Calculated properties

GFN1-xTB (tight binding) gives TiMo2TaS8 (titanium molybdenum tantalum sulfide) [P-6m2] (remark: doubtful: it relaxed to a cell whose proportions differ from the given one's by over 8%) a C33 of 86.03 GPa, a C44 of 4.18 GPa and a Poisson's ratio from the Hill-averaged bulk and shear moduli of 0.339.
DFT (PBEsol) gives Zr2NbCN2 [P-3m1] a C33 of 464.0 GPa, a C44 of 209.9 GPa, a Poisson's ratio from the Hill-averaged bulk and shear moduli of 0.241, a longitudinal sound velocity v_l (polycrystalline) of 8.245 km s⁻¹, a v_t (polycrystal) of 4.819 km s⁻¹ and a θ_D^el of 702.2 K.
DFT (PBEsol) predicts that PtNi3Cu2Al4 intermetallic [P3m1] has a C33 of 297.6 GPa, a C44 of 40.12 GPa, a Poisson's ratio from the Hill-averaged bulk and shear moduli of 0.356, a longitudinal sound velocity v_l (polycrystalline) of 5.375 km s⁻¹, a v_t (polycrystal) of 2.540 km s⁻¹ and a θ_D^el of 356.4 K.
DFT (PBEsol) predicts that SrCuGa2Al intermetallic [I-4m2] has a C33 of 114.8 GPa, a C44 of 42.42 GPa, a Poisson's ratio from the Hill-averaged bulk and shear moduli of 0.259, a longitudinal sound velocity v_l (polycrystalline) of 4.690 km s⁻¹, a v_t (polycrystal) of 2.676 km s⁻¹ and a θ_D^el of 330.4 K.
DFT (r2SCAN) predicts that HfNi4 [I4/m] has a C33 of 241.7 GPa, a C44 of 90.88 GPa, a Poisson's ratio from the Hill-averaged bulk and shear moduli of 0.371, a longitudinal sound velocity v_l (polycrystalline) of 4.916 km s⁻¹, a v_t (polycrystal) of 2.227 km s⁻¹ and a θ_D^el of 323.9 K.
DFT (PBEsol) predicts that Ag4Sn intermetallic [I4/m] has a C33 of 126.8 GPa, a C44 of 41.68 GPa, a Poisson's ratio from the Hill-averaged bulk and shear moduli of 0.386, a longitudinal sound velocity v_l (polycrystalline) of 3.697 km s⁻¹, a v_t (polycrystal) of 1.595 km s⁻¹ and a θ_D^el of 205.5 K.
DFT (PBEsol) predicts that La2Ru2SnSi (lanthanum ruthenium tin silicide) [P4mm] has a C33 of 99.88 GPa, a C44 of 15.49 GPa, a Poisson's ratio from the Hill-averaged bulk and shear moduli of 0.307, a longitudinal sound velocity v_l (polycrystalline) of 3.984 km s⁻¹, a v_t (polycrystal) of 2.101 km s⁻¹ and a θ_D^el of 247.7 K.
DFT (r2SCAN) gives Sc5SiSe4 [I4/m] a C33 of 206.6 GPa, a C44 of 40.66 GPa, a Poisson's ratio from the Hill-averaged bulk and shear moduli of 0.240, a longitudinal sound velocity v_l (polycrystalline) of 5.762 km s⁻¹, a v_t (polycrystal) of 3.369 km s⁻¹ and a θ_D^el of 406.6 K.
DFT (PBEsol) gives MoPt3Pd3 intermetallic [P63/m] a C33 of 438.7 GPa, a C44 of 66.98 GPa, a Poisson's ratio from the Hill-averaged bulk and shear moduli of 0.348, a longitudinal sound velocity v_l (polycrystalline) of 4.817 km s⁻¹, a v_t (polycrystal) of 2.325 km s⁻¹ and a θ_D^el of 317.2 K.
DFT (PBEsol) gives Ta4NbIr5 [P4/mmm] a C33 of 499.8 GPa, a C44 of 152.3 GPa, a Poisson's ratio from the Hill-averaged bulk and shear moduli of 0.314, a longitudinal sound velocity v_l (polycrystalline) of 4.947 km s⁻¹, a v_t (polycrystal) of 2.579 km s⁻¹ and a θ_D^el of 343.8 K.
DFT (r2SCAN) gives ScPd6Pb2 intermetallic [P-62m] a C33 of 133.8 GPa, a C44 of 30.20 GPa, a Poisson's ratio from the Hill-averaged bulk and shear moduli of 0.374, a longitudinal sound velocity v_l (polycrystalline) of 3.777 km s⁻¹, a v_t (polycrystal) of 1.692 km s⁻¹ and a θ_D^el of 218.2 K.
DFT (PBEsol) predicts that La4YSe5 [I4/m] has a C33 of 195.4 GPa, a C44 of 15.04 GPa, a Poisson's ratio from the Hill-averaged bulk and shear moduli of 0.313, a longitudinal sound velocity v_l (polycrystalline) of 4.359 km s⁻¹, a v_t (polycrystal) of 2.273 km s⁻¹ and a θ_D^el of 254.2 K.
DFT (r2SCAN) predicts that ZrRu2Si2 [I4/mmm] has a C33 of 324.1 GPa, a C44 of 78.48 GPa, a Poisson's ratio from the Hill-averaged bulk and shear moduli of 0.305, a longitudinal sound velocity v_l (polycrystalline) of 6.572 km s⁻¹, a v_t (polycrystal) of 3.484 km s⁻¹ and a θ_D^el of 464.7 K.
DFT (PBEsol) gives Pt4AuCu [P4/mmm] a C33 of 276.6 GPa, a C44 of 72.79 GPa, a Poisson's ratio from the Hill-averaged bulk and shear moduli of 0.390, a longitudinal sound velocity v_l (polycrystalline) of 4.060 km s⁻¹, a v_t (polycrystal) of 1.725 km s⁻¹ and a θ_D^el of 236.8 K.
DFT (PBEsol) predicts that Ir8Pd [I4/mmm] has a C33 of 594.8 GPa, a C44 of 241.1 GPa, a Poisson's ratio from the Hill-averaged bulk and shear moduli of 0.261, a longitudinal sound velocity v_l (polycrystalline) of 5.463 km s⁻¹, a v_t (polycrystal) of 3.109 km s⁻¹ and a θ_D^el of 425.6 K.
DFT (PBEsol) predicts that ScPt2Zn [P63/mmc] has a C33 of 241.4 GPa, a C44 of 38.27 GPa, a Poisson's ratio from the Hill-averaged bulk and shear moduli of 0.366, a longitudinal sound velocity v_l (polycrystalline) of 4.248 km s⁻¹, a v_t (polycrystal) of 1.953 km s⁻¹ and a θ_D^el of 256.6 K.